Calculated properties

| compound | space group | system | functional | remark | result |
|---|---|---|---|---|---|
| PdPbF₆ | R3̄ | -2% isotropic strain within the (0001) plane | r2SCAN meta-GGA | without LO-TO splitting | top zone-centre optical mode 566 cm^-1 |
| LaNiGa₃ | I4̄m2 | - | DFT-LDA | - | calculated band gap 0.00 eV |
| Fe₂Al₃Ga | C2 | (001)-plane biaxial strain: +1%, cell clamped out of plane | MN15 | - | calculated band gap 2.02 eV |
| Ba₂HgO₂Br₂ | C2/m | - | DFT-LDA | - | calculated band gap 3.26 eV |